DFT results

## Sn-for-Zn substitution at the (21$\bar{3}$0) 180° domain wall of wurtzite-structure ZnO, an IDB* with a kink every 2½ cells, whose step moves those kinks, charge +2, one defect per 89 Å² of wall
r2SCAN+rVV10 results
remark: not checked against measurements
energy barrier for moving the defect-free domain wall over the same wall area: 0.491 eV